DFT results

* monoclinic hafnium dioxide in P2₁/c, complex of Li in an interstitial position and a Zr atom occupying a Hf lattice site: HSE06 total magnetic moment in charge state +1 0 μB